According to HSE06, Ag2GeTeO6 (R3) has a calculated energy band gap of 2.00 eV.

According to HSE06, BaPt₂S₃ (P4₁2₁2) has a calculated energy band gap of 2.06 eV.